Simulation summary

- (110) zinc-blende gallium(III) antimonide surface (space group F4̄3m), film 8.8 angstroms in thickness: PET-OMat-S+D3(BJ) (machine-learned potential) specific surface energy 0.67 J/m²